First-principles data

formula  method  remark  result
H-adatom-decorated Fe_Mo in isolated 1L 2H-MoS₂  hybrid DFT (HSE06)  a hybrid suits the metal reservoir poorly; not checked against measurements  formation energy when neutral (from bcc Fe, H2 gas and bcc Mo) 3.85 eV
substitutional defect Al_Se in an unsupported 2H-MoSe₂ sheet one monolayer thick  hybrid DFT (HSE06)  a lower bound, as the guest's own compounds aren't counted; not checked against measurements  formation energy when neutral (Mo-rich, with Al from fcc Al) 2.15 eV; formation energy when neutral (Se-rich, with Al from fcc Al) 3.30 eV
O on Te's site beside a vacancy of Te across the layer in free-standing monolayer 2H-MoTe₂  hybrid DFT (HSE06)  not checked against measurements  formation energy when neutral (from O2 gas and solid Te) 0.66 eV
cadmium on the boron site in freestanding monolayer h-BN  rev-vdW-DF2  depends on the cell's size; not checked against measurements  formation energy when neutral (from hcp Cd and α-B) 8.15 eV
Au on W's site in free-standing monolayer 2H-WS2  hybrid DFT (HSE06)  a lower bound, as the guest's own compounds aren't counted; not checked against measurements  formation energy when neutral (W-rich, with Au from fcc Au) 7.38 eV; formation energy when neutral (S-rich, with Au from fcc Au) 4.63 eV
Cr_W with an adjacent Se vacancy in freestanding single-layer 2H-WSe₂  r2SCAN+rVV10  a lower bound, as the guest's own compounds aren't counted; not checked against measurements  formation energy when neutral (W-rich, with Cr from bcc Cr) 2.56 eV; formation energy when neutral (Se-rich, with Cr from bcc Cr) 1.75 eV
same-side S divacancy in free-standing single-layer 1T-SnS₂  rev-vdW-DF2  the same atoms are lower as another defect; not checked against measurements  formation energy when neutral (from α-S) 2.65 eV; formation energy when neutral (Sn-rich) 1.54 eV; formation energy when neutral (S-rich) 2.65 eV